r2SCAN+rVV10 with HSE06 band edges run on Ca₃WO₆(10-1) covered by SrF₂(110) finished: band offset VBM(SrF₂) − VBM(Ca₃WO₆) = -3.08 eV, band offset CBM(SrF₂) − CBM(Ca₃WO₆) = 1.37 eV
r2SCAN+rVV10 with HSE06 band edges run on GaAs(110) covered by CaCl₂(100), coincidence cell 2 finished: band offset VBM(CaCl₂) − VBM(GaAs) = -3.72 eV, band offset CBM(CaCl₂) − CBM(GaAs) = 2.02 eV
r²SCAN run on Sr/Ga₂AsSb(001) stack finished: interfacial energy per unit area (γ_int) = -2.66 J m⁻²
r2SCAN+rVV10 with HSE06 band edges run on BaO₂H₂(10-1) with a HfGe₂(001) overlayer (remark: this method failed a lab check: a barrier's change between two metals on one substrate) finished: φBn = 2.59 eV, φBp = 3.88 eV
HSE06 with r2SCAN's spin-orbit shift run on In2Se3-oct/HgI₂ heterobilayer finished: computed Eg(HgI₂) = 2.56 eV, computed Eg(In₂Se₃-oct) = 1.50 eV
r2SCAN+rVV10 run on BaZrO₃(100)/CrN(100) finished: W_sep = 2.81 J m⁻², minimum distance across the interface d_min = 2.13 angstrom, interface dipole barrier = -1.57 eV
r2SCAN+rVV10 run on R-3c LaAlO3(01-12) on Cm AlGa3N4(010) [wurtzite (11-20)] finished: minimum distance across the interface d_min = 1.78 angstrom
r²SCAN run on Ta₃WCN₃ in Pmm2 finished: atomic volume = 10.7 Å³/atom
r2SCAN+rVV10 run on HoRh(111)/CuNbO₃(021) finished: minimum distance across the interface d_min = 2.11 angstrom, interface dipole barrier = -0.721 eV
r2SCAN+rVV10 with HSE06 band edges run on P-4m2 HgCdTe2(112) [zincblende (110)] on I-42d AgAlSe2(101) finished: band offset VBM(HgCdTe₂) − VBM(AgAlSe₂) = 0.845 eV, band offset CBM(HgCdTe₂) − CBM(AgAlSe₂) = -1.03 eV
r2SCAN+rVV10 with HSE06 band edges run on monolayer WSSe (Se side down) on graphite (remark: this method failed a lab check: a barrier's change between two contacts, against spectra) finished: φBn = 1.19 eV, φBp = 0.742 eV
r²SCAN run on rock-salt hafnium mononitride finished: ρ = 13.80 g/cm³, E_hull (compound itself excluded from the hull) = 39 meV per atom, cohesive energy Ec = 7.45 eV atom⁻¹, DOS(EF) = 0.30 per eV per atom [experiment: density 13.84 g/cm³ (cubic, theoretical), cohesive energy 8.03 eV per atom (NaCl type)]
r2SCAN+rVV10 run on Pd₃S(001)/GaP(110) finished: minimum distance across the interface d_min = 2.37 angstrom, interface dipole barrier = -0.414 eV
r2SCAN with hybrid band edges run on a-Y₀.₆Ge₀.₄O₁.₂₄N₀.₃₁ in contact with 4H-SiC (remark: a learned potential made the glass; this method failed a lab check: barrier for electrons) finished: conduction band offset (CBO, Y₀.₆Ge₀.₄O₁.₂₄N₀.₃₁ relative to 4H-SiC) = 0.191 eV
HSE06 with r2SCAN's spin-orbit shift run on BiTeCl on PtSe2 finished: computed Eg(PtSe₂) = 1.74 eV, computed Eg(BiTeCl) = 1.54 eV
r2SCAN+rVV10 run on Au(100)/MgAu(100) finished: W_sep = 2.59 J m⁻², minimum distance across the interface d_min = 2.61 angstrom, ΔΦ (Au relative to MgAu) = 1.73 eV
r2SCAN+rVV10 run on La2O2Br in I4/mmm (remark: the crystal is unstable) finished: energy liberated by reaction with solid Al = 2.24 eV per Al atom
r²SCAN run on ZrCoSi in Pnma finished: bulk modulus B0 = 165 GPa
HSE06+SOC run on In0.25Ga0.75N/Al0.6875Ga0.3125N on GaN(0001) (remark: this method failed a lab check: barrier for holes) finished: band offset VBM(In₀.₂₅Ga₀.₇₅N) − VBM(Al₀.₆₈₇₅Ga₀.₃₁₂₅N) = 0.671 eV
r2SCAN+rVV10 with HSE06 band edges run on ScTaO₄(010) covered by GaF₃(01-12) finished: band offset VBM(GaF₃) − VBM(ScTaO₄) = -2.66 eV, band offset CBM(GaF₃) − CBM(ScTaO₄) = -0.689 eV
r2SCAN+rVV10 with HSE06 band edges run on Pnma SrHfO3(001) on R3m BaTiO3(11-20) finished: band offset VBM(SrHfO₃) − VBM(BaTiO₃) = -0.172 eV, band offset CBM(SrHfO₃) − CBM(BaTiO₃) = 1.90 eV
HSE06+SOC run on GaSb₀.₈₇₅As₀.₁₂₅/Al₀.₅In₀.₅As heterostructure on a (001) AlAs₀.₂₅Sb₀.₇₅ substrate finished: band offset CBM(In₀.₅Al₀.₅As) − CBM(GaAs₀.₁₂₅Sb₀.₈₇₅) = -0.172 eV, band offset VBM(GaAs₀.₁₂₅Sb₀.₈₇₅) − VBM(In₀.₅Al₀.₅As) = 0.718 eV, computed Eg(GaAs₀.₁₂₅Sb₀.₈₇₅) = 0.581 eV, computed Eg(In₀.₅Al₀.₅As) = 1.13 eV
r2SCAN+rVV10 run on Mo(110) on top of anti-CdI2-structured Nb₂C(01−11) finished: W_sep = 4.52 J m⁻², adhesion work (no more than twice the surface energy of the metal) = 4.52 J m⁻², Young's contact angle = 70.1 deg, interfacial separation = 1.96 angstrom
r2SCAN+rVV10 run on Ti(10-10)/Sr₂Sn(100) finished: minimum distance across the interface d_min = 3.02 angstrom, interface dipole barrier = 2.00 eV
r2SCAN+rVV10 run on Pm-3m BaMoO3(100) on Fm-3m RbF(100) (remark: this method failed a lab check: work of separation) finished: W_sep = 1.73 J m⁻²
r2SCAN+rVV10 run on Pt₂Si(112)/hexagonal Si₃N₄(10-10), coincidence cell 2 (remark: this method failed a lab check: work of separation) finished: W_sep = 2.10 J m⁻²
r2SCAN+rVV10 run on Fm-3m HoAs(100) on Cmcm NaAlF4(010) finished: minimum distance across the interface d_min = 2.79 angstrom, interface dipole barrier = 0.989 eV
r2SCAN+rVV10 with HSE06 band edges run on AlAs(110) covered by InF₃(01-12) finished: band offset VBM(InF₃) − VBM(AlAs) = -5.14 eV, band offset CBM(InF₃) − CBM(AlAs) = -0.679 eV
r2SCAN+rVV10 with HSE06 band edges run on P21/m ZrTe3(001) on P-3m1 MgBr2(0001) (remark: this method failed a lab check: a barrier's change between two metals on one substrate) finished: φBn = 2.58 eV, φBp = 2.88 eV
r2SCAN+rVV10 with HSE06 band edges run on trigonal SiO₂(01-11) with a TiW(100) [bcc (100)] overlayer (remark: this method failed a lab check: a barrier's change between two metals on one substrate) finished: φBn = 2.68 eV, φBp = 5.18 eV
r2SCAN+rVV10 run on RbC9 in P6/mmm, partner: Mg(0001) finished: work of adhesion to Mg(0001) (r2SCAN+rVV10) = 0.25 J m⁻², wetting ratio Wad/2γ with Mg(0001) (r²SCAN+rVV10) = 0.18, Mg(0001) interface energy σ_int from r2SCAN+rVV10 = 0.65 J m⁻²
r2SCAN+rVV10 with HSE06 band edges run on LiF(100) covered by LiCl(100) finished: band offset VBM(LiCl) − VBM(LiF) = 2.41 eV, band offset CBM(LiCl) − CBM(LiF) = -1.55 eV